orthorhombic Ba2MnTe3 [Pnma, No. 62] | r2SCAN+rVV10 | ratio of bulk modulus to shear modulus: 1.83 | longitudinal sound velocity: 3.27 km/s | speed of sound (transverse waves): 1.84 km/s | mean acoustic wave velocity: 2.04 km/s | ΘD: 184 K | minimum lattice thermal conductivity κ_min: 0.35 W/m-K
Ba2LuReO6 [Fm-3m] | r2SCAN | unsigned on-site spin magnetic moment (Re, w/ SOC): 0.84 μ_B